We ran SCAN+rVV10 on B_i× in Ti5Ru2C3 in R-3m, #166 (40-atom cell) and found that its N(E) within ~0.4 eV of E_F is 0.499 states/eV per atom.
We ran BEEF-vdW on PtAuMgAg in P2/m, #10 (remark: doubtful) and found that its N(E) within ~0.4 eV of E_F is 0.358 states/eV per atom.
We ran AM05 on WCr2 in Fd-3m and found that its N(E) within ~0.4 eV of E_F is 1.308 states/eV per atom.
We ran HISS on Sn_Zr in ScHfZr2N in P2/m, #10 (1 in 12) and found that its N(E) within ~0.4 eV of E_F is 0.595 states/eV per atom.
We ran r2SCAN meta-GGA on Pb_Sb in Mg2RhCoSb2 in C2/c, #15 (1 in 8) and found that its N(E) within ~0.4 eV of E_F is 0.467 states/eV per atom, its DOS spin polarization near E_F is 1.18 %, its total magnetization of the cell is 4.564 μ_B and its largest atomic spin magnetic moment is 1.249 μ_B.
We ran r2SCAN meta-GGA on In_Mg in Mg2GdAg in I4/mmm, #139 (1 in 16) and found that its N(E) within ~0.4 eV of E_F is 0.423 states/eV per atom, its total magnetization of the cell is 0.000 μ_B and its largest atomic spin magnetic moment is 7.461 μ_B.
When Ta_Ti (14-fold site) in Ti3VCo4 in P4/mmm, #123 (1 in 12) is calculated with r2SCAN meta-GGA, the N(E) within ~0.4 eV of E_F is 0.640 states/eV per atom, the DOS spin polarization near E_F is 66.77 %, the total magnetization of the cell is 19.78 μ_B and the largest atomic spin magnetic moment is 1.397 μ_B.
We ran HISS on PtNi7Ge8 in Cm, #8 and found that its N(E) within ~0.4 eV of E_F is 0.207 states/eV per atom.
We ran HSE06 hybrid DFT on Ba_i× in BaZn2Bi2 in I4/mmm, #139 (25-atom cell) and found that its N(E) within ~0.4 eV of E_F is 0.283 states/eV per atom.
We ran r2SCAN meta-GGA on Ti4Sb4TeSe3 in C2, #5 and found that its N(E) within ~0.4 eV of E_F is 0.282 states/eV per atom and its ΔE_mix vs. Immm TiSbTe and Immm TiSbSe is 12.35 meV per atom.
When Ag_V in VO2(R) (1 in 8) is calculated with r2SCAN meta-GGA, the N(E) within ~0.4 eV of E_F is 0.334 states/eV per atom, the DOS spin polarization near E_F is 86.05 %, the total magnetization of the cell is 4.004 μ_B and the largest atomic spin magnetic moment is 0.753 μ_B.
We ran DFT (PBEsol) on Sc7TiMo2Al6 in C2 (remark: doubtful: the average over energy may be far from the value at the Fermi level itself, and can even change the other way) and found that its N(E) within ~0.4 eV of E_F is 0.527 states/eV per atom.
We ran DFT (PBEsol) on Al_Co in LaCo2 in Fd-3m, #227 (1 in 16) (remark: doubtful) and found that its N(E) within ~0.4 eV of E_F is 1.293 states/eV per atom, its DOS spin polarization near E_F is -19.08 % and its total magnetization of the cell is 2.956 μ_B.
When Ag_Ru in Mo2RuAl5 in P4/mmm, #123 (1 in 4) is calculated with r2SCAN meta-GGA, the N(E) within ~0.4 eV of E_F is 0.543 states/eV per atom.
We ran mTASK on Vac_Sb× in La2Sb in P4/nmm, #129 (24-atom cell) (remark: doubtful: the run may have ended in a false, metastable or unconverged electronic or spin state) and found that its N(E) within ~0.4 eV of E_F is 0.894 states/eV per atom.
When Vac_Mg× (next to 1 Ga, 10 Mg and 1 Sn) in Mg14GaSn in P-6m2, #187 (32-atom cell) is calculated with MS-PBEl, the N(E) within ~0.4 eV of E_F is 0.409 states/eV per atom.
We ran HSE06 hybrid DFT on Vac_Ag× (site 2 of 2) in Ag2GaSnSe4 in I-4, #82 (40-atom cell) and found that its N(E) within ~0.4 eV of E_F is 0.154 states/eV per atom.
We ran r2SCAN meta-GGA on Ti_Zr in HfZrIr4Zn2 in P4/mmm, #123 (1 in 4) (remark: doubtful) and found that its N(E) within ~0.4 eV of E_F is 0.166 states/eV per atom.
We ran DFT (PBEsol) on Ti8Mo4Ni3Rh in Pm-3m, #221 and found that its N(E) within ~0.4 eV of E_F is 0.620 states/eV per atom and its ΔE_mix vs. Fm-3m Ti2MoNi and Fm-3m Ti2MoRh is -4.186 meV per atom.
When Ta substituting for Ca in SrCaRh2Ge2 in P4mm (1 in 4) is calculated with r²SCAN+D3(BJ)-ATM+SOC, the N(E) within ~0.4 eV of E_F is 0.503 states/eV per atom.
We ran vdW-DF on Hg_Zn in Fe2ZnAl in I4/mmm, #139 (1 in 9) and found that its N(E) within ~0.4 eV of E_F is 0.717 states/eV per atom, its DOS spin polarization near E_F is -56.49 %, its total magnetization of the cell is 36.85 μ_B and its largest atomic spin magnetic moment is 2.160 μ_B.
We ran r2SCAN meta-GGA on La_i× in La3Pt2Zn4 in C2/m, #12 (27-atom cell) and found that its N(E) within ~0.4 eV of E_F is 0.694 states/eV per atom.
We ran r2SCAN meta-GGA on Zr_Hf in Hf2FeIr in Fm-3m, #225 (1 in 16) and found that its N(E) within ~0.4 eV of E_F is 0.430 states/eV per atom, its DOS spin polarization near E_F is 42.73 %, its total magnetization of the cell is 7.941 μ_B and its largest atomic spin magnetic moment is 1.752 μ_B.
We ran DFT (PBEsol) on Au_Ni in Mn2Rh9Ni in P4/mmm, #123 (1 in 4) (remark: doubtful) and found that its N(E) within ~0.4 eV of E_F is 1.245 states/eV per atom, its DOS spin polarization near E_F is 27.94 %, its total magnetization of the cell is 12.35 μ_B and its largest atomic spin magnetic moment is 2.642 μ_B.
When AgGaSn2 in P4/mmm is calculated with HISS, the N(E) within ~0.4 eV of E_F is 0.311 states/eV per atom.
We ran r²SCAN+SOC on Vac_S× (site 1 of 2) in Y8C3NS4 in R-3m, #166 (32-atom cell) and found that its N(E) within ~0.4 eV of E_F is 0.204 states/eV per atom.
When RuCo2Al3 in P4/mmm, #123 is calculated with vdW-DF-cx, the N(E) within ~0.4 eV of E_F is 0.511 states/eV per atom.
When a neutral Pd-on-Cd antisite in Pd5CdP in P4/mmm (28-atom cell) is calculated with HSE06 hybrid DFT, the N(E) within ~0.4 eV of E_F is 0.327 states/eV per atom.
When infinite-layer CaCuO2 is calculated with BEEF-vdW, the N(E) within ~0.4 eV of E_F is 0.181 states/eV per atom.
When B_i× in BaRu2BP in I4mm, #107 (25-atom cell) is calculated with DFT (PBEsol), the N(E) within ~0.4 eV of E_F is 0.497 states/eV per atom.
We ran DFT (PBEsol) on MgScTiS4 in Imma, #74 and found that its N(E) within ~0.4 eV of E_F is 0.484 states/eV per atom, its DOS spin polarization near E_F is 41.40 %, its VRH shear modulus G is 22.80 GPa, its VRH-averaged elastic modulus E is 62.02 GPa, its largest atomic spin magnetic moment is 0.526 μ_B and its Poisson's ratio (Voigt–Reuss–Hill average) is 0.360.
When Zr substituting for Gd in GdB4 in P4/mbm (1 in 8) is calculated with MS-PBEl, the N(E) within ~0.4 eV of E_F is 0.129 states/eV per atom, the DOS spin polarization near E_F is -17.83 %, the total magnetization of the cell is 48.73 μ_B and the largest atomic spin magnetic moment is 6.821 μ_B.